Calculated properties

amorphous indium gallium zinc oxide with an atomic ratio of In:Ga:Zn = 3:2:1, In atom (bonded to 6 O; 2.82 Å from the defect) at interstitial H (charge -1; as H on metal; nearest metals In at 1.9 Å, In at 2.2 Å, In at 2.7 Å, In at 2.8 Å and Ga at 2.9 Å) by r²SCAN (remark: not checked against measurements; a learned potential made the glass; usually not the lowest form at this charge; without the cell's charged background, about 0.2 eV higher per unit of positive charge; with the core hole its sign may differ) -> In 1s binding energy shift without final-state effects, relative to the In average in the defect-free film -0.23 eV, initial-state chemical shift of the In 1s XPS binding energy from the same atom's defect-free value 0.00 eV
amorphous In-Ga-Zn oxide (In:Ga:Zn = 4:1:1), In atom (bonded to 5 O; 1.79 Å from the defect) at an O vacancy with one H 3.5 Å away (charge -1; as H on metal; the missing O was bonded to 2 In and 1 Ga; the metals nearest to the vacant site are In at 1.7 Å, In at 1.8 Å, In at 2.1 Å, In at 3.0 Å and In at 3.6 Å) by r²SCAN (remark: not checked against measurements; a learned potential made the glass; it may ionize in a larger cell; metals trap two of the electrons, and in HSE06 such forms are almost never as stable as charge +1; without the cell's charged background, about 0.2 eV higher per unit of positive charge; with the core hole its sign may differ) -> In 1s binding energy shift without final-state effects, relative to the In average in the defect-free film 0.24 eV, initial-state chemical shift of the In 1s XPS binding energy from the same atom's defect-free value 0.39 eV
amorphous In-Ga oxide (In:Ga = 3:1), In atom (bonded to 5 O; to 6 O without the defect; 2.26 Å from the defect) at an O vacancy (charge 0; the missing O was bonded to 3 In; nearest metals In at 1.6 Å, In at 1.8 Å, In at 2.3 Å, Ga at 3.6 Å and In at 3.8 Å) by r²SCAN (remark: not checked against measurements; a learned potential made the glass; with the core hole its sign may differ) -> In 1s binding energy shift without final-state effects, relative to the In average in the defect-free film 0.59 eV, initial-state chemical shift of the In 1s XPS binding energy from the same atom's defect-free value 0.25 eV
a-InZnO (In:Zn = 2:1), In atom (neighbours O at 2.06, 2.07, 2.13, 2.17 and 2.30 Å; nearest metal In at 3.19 Å; 2.55 Å from the defect) at interstitial H (charge +1; as a hydroxyl; nearest metals In at 2.6 Å, In at 2.6 Å, In at 2.9 Å, In at 3.4 Å and In at 3.5 Å) by r²SCAN (remark: not checked against measurements; a learned potential made the glass; without the cell's charged background, about 0.2 eV higher per unit of positive charge; with the core hole its sign may differ) -> In 1s binding energy shift without final-state effects, relative to the In average in the defect-free film -0.14 eV, initial-state chemical shift of the In 1s XPS binding energy from the same atom's defect-free value 0.38 eV
amorphous In-Ga-Zn oxide (In:Ga:Zn = 1:4:1), In atom (bonded to 4 O; 3.16 Å from the defect) at interstitial H (charge +1; as a hydroxyl; nearest metals Ga at 2.4 Å, Ga at 2.4 Å, Ga at 2.8 Å, Zn at 3.0 Å and Ga at 3.1 Å) by r²SCAN (remark: not checked against measurements; a learned potential made the glass; without the cell's charged background, about 0.2 eV higher per unit of positive charge; with the core hole its sign may differ) -> In 1s binding energy shift without final-state effects, relative to the In average in the defect-free film 0.69 eV, initial-state chemical shift of the In 1s XPS binding energy from the same atom's defect-free value 0.02 eV
amorphous indium gallium zinc oxide with an atomic ratio of In:Ga:Zn = 3:1:1, In atom (bonded to 5 O and 1 H; to 5 O without the defect; 2.29 Å from the defect) at interstitial H (charge -1; as H on metal; nearest metals Zn at 1.6 Å, In at 1.9 Å, In at 2.3 Å, Zn at 3.0 Å and Zn at 3.5 Å) by r²SCAN (remark: not checked against measurements; a learned potential made the glass; usually not the lowest form at this charge; without the cell's charged background, about 0.2 eV higher per unit of positive charge; with the core hole its sign may differ) -> In 1s binding energy shift without final-state effects, relative to the In average in the defect-free film 0.05 eV, initial-state chemical shift of the In 1s XPS binding energy from the same atom's defect-free value 0.14 eV
amorphous In-Zn oxide (In:Zn = 1:1), In atom (bonded to 6 O; 3.33 Å from the defect) at an O vacancy holding one H (charge +1; as H on metal; the missing O was bonded to 2 In and 2 Zn; nearest metals Zn at 1.9 Å, In at 2.1 Å, In at 2.2 Å, Zn at 2.3 Å and Zn at 3.0 Å) by r²SCAN (remark: not checked against measurements; a learned potential made the glass; without the cell's charged background, about 0.2 eV higher per unit of positive charge; with the core hole its sign may differ) -> In 1s binding energy shift without final-state effects, relative to the In average in the defect-free film -0.42 eV, initial-state chemical shift of the In 1s XPS binding energy from the same atom's defect-free value -0.01 eV
amorphous In-Zn oxide (In:Zn = 5:1), In atom (bonded to 6 O; 3.90 Å from the defect) at an O vacancy (charge +2; the missing O was bonded to 1 In and 2 Zn; nearest metals In at 2.2 Å, Zn at 2.3 Å, Zn at 2.5 Å, In at 3.2 Å and In at 3.7 Å) by r²SCAN (remark: not checked against measurements; a learned potential made the glass; without the cell's charged background, about 0.2 eV higher per unit of positive charge; with the core hole its sign may differ) -> In 1s binding energy shift without final-state effects, relative to the In average in the defect-free film -0.17 eV, initial-state chemical shift of the In 1s XPS binding energy from the same atom's defect-free value 0.04 eV
melt-quenched amorphous InGaZnO4 (quench rate 3 K/ps), In atom (bonded to 6 O; 2.86 Å from the defect) at interstitial H (charge +1; as a hydroxyl; nearest metals Ga at 2.4 Å, Zn at 2.5 Å, In at 2.9 Å, Zn at 3.0 Å and Ga at 3.3 Å) by r²SCAN (remark: not checked against measurements; a learned potential made the glass; without the cell's charged background, about 0.2 eV higher per unit of positive charge; with the core hole its sign may differ) -> In 1s binding energy shift without final-state effects, relative to the In average in the defect-free film -0.06 eV, initial-state chemical shift of the In 1s XPS binding energy from the same atom's defect-free value 0.17 eV
amorphous In-Zn oxide (In:Zn = 1:3), In atom (bonded to 6 O; 3.23 Å from the defect) at an O vacancy holding two H (charge 0; as two H on metals; the missing O was bonded to 1 In and 3 Zn; nearest metals In at 2.0 Å, Zn at 2.1 Å, Zn at 2.1 Å, Zn at 2.3 Å and In at 3.3 Å) by r²SCAN (remark: not checked against measurements; a learned potential made the glass; with the core hole its sign may differ) -> In 1s binding energy shift without final-state effects, relative to the In average in the defect-free film -0.64 eV, initial-state chemical shift of the In 1s XPS binding energy from the same atom's defect-free value 0.06 eV
amorphous indium gallium zinc oxide with an atomic ratio of In:Ga:Zn = 1:2:1, In atom (bonded to 5 O; to 6 O without the defect; 3.41 Å from the defect) at an O vacancy holding one H (charge -1; as H on metal; the missing O was bonded to 1 In and 2 Ga; nearest metals Ga at 1.7 Å, Ga at 2.1 Å, Ga at 2.5 Å, In at 3.2 Å and In at 3.4 Å) by r²SCAN (remark: not checked against measurements; a learned potential made the glass; metals trap two of the electrons, and in HSE06 such forms are almost never as stable as charge +1; includes a lasting rearrangement of the glass; without the cell's charged background, about 0.2 eV higher per unit of positive charge; with the core hole its sign may differ) -> In 1s binding energy shift without final-state effects, relative to the In average in the defect-free film -0.01 eV, initial-state chemical shift of the In 1s XPS binding energy from the same atom's defect-free value -0.03 eV
amorphous indium gallium zinc oxide with an atomic ratio of In:Ga:Zn = 10:1:1, In atom (bonded to 5 O and 1 H; to 5 O without the defect; 2.20 Å from the defect) at interstitial H (charge -1; as H on metal; nearest metals In at 1.9 Å, In at 2.2 Å, Ga at 2.9 Å, Zn at 2.9 Å and In at 3.1 Å) by r²SCAN (remark: not checked against measurements; a learned potential made the glass; usually not the lowest form at this charge; without the cell's charged background, about 0.2 eV higher per unit of positive charge; with the core hole its sign may differ) -> In 1s binding energy shift without final-state effects, relative to the In average in the defect-free film 0.01 eV, initial-state chemical shift of the In 1s XPS binding energy from the same atom's defect-free value 0.09 eV
a-InGaO (In:Ga = 2:1), In atom (bonded to 5 O; 3.89 Å from the defect) at an O vacancy (charge +2; the missing O was bonded to 2 In and 1 Ga; nearest metals Ga at 2.0 Å, In at 2.2 Å, In at 2.6 Å, In at 3.0 Å and Ga at 3.4 Å) by r²SCAN (remark: not checked against measurements; a learned potential made the glass; without the cell's charged background, about 0.2 eV higher per unit of positive charge; with the core hole its sign may differ) -> In 1s binding energy shift without final-state effects, relative to the In average in the defect-free film -0.19 eV, initial-state chemical shift of the In 1s XPS binding energy from the same atom's defect-free value 0.08 eV
amorphous In-Ga oxide (In:Ga = 1:1), In atom (bonded to 5 O; to 6 O without the defect; 3.83 Å from the defect) at an O vacancy holding one H (charge -1; as H on metal; the missing O was bonded to 1 In and 2 Ga; nearest metals Ga at 1.7 Å, In at 2.0 Å, Ga at 3.0 Å, Ga at 3.5 Å and Ga at 3.5 Å) by r²SCAN (remark: not checked against measurements; a learned potential made the glass; it may ionize in a larger cell; metals trap two of the electrons, and in HSE06 such forms are almost never as stable as charge +1; includes a lasting rearrangement of the glass; without the cell's charged background, about 0.2 eV higher per unit of positive charge; with the core hole its sign may differ) -> In 1s binding energy shift without final-state effects, relative to the In average in the defect-free film -0.22 eV, initial-state chemical shift of the In 1s XPS binding energy from the same atom's defect-free value -0.57 eV
amorphous In-Ga-Zn oxide (In:Ga:Zn = 2:1:3), In atom (bonded to 4 O; to 5 O without the defect; 2.46 Å from the defect) at an O vacancy (charge +2; the missing O was bonded to 2 In and 1 Zn; nearest metals In at 2.3 Å, In at 2.5 Å, Zn at 2.8 Å, Ga at 2.9 Å and Ga at 3.0 Å) by r²SCAN (remark: not checked against measurements; a learned potential made the glass; without the cell's charged background, about 0.2 eV higher per unit of positive charge; with the core hole its sign may differ) -> In 1s binding energy shift without final-state effects, relative to the In average in the defect-free film 0.77 eV, initial-state chemical shift of the In 1s XPS binding energy from the same atom's defect-free value 0.42 eV
a-InGaO (In:Ga = 1:5), In atom (bonded to 5 O; 3.88 Å from the defect) at an O vacancy (charge +2; the missing O was bonded to 1 In and 2 Ga; nearest metals Ga at 1.9 Å, In at 2.2 Å, Ga at 2.3 Å, Ga at 3.2 Å and Ga at 3.3 Å) by r²SCAN (remark: not checked against measurements; a learned potential made the glass; without the cell's charged background, about 0.2 eV higher per unit of positive charge; with the core hole its sign may differ) -> In 1s binding energy shift without final-state effects, relative to the In average in the defect-free film 0.64 eV, initial-state chemical shift of the In 1s XPS binding energy from the same atom's defect-free value 0.08 eV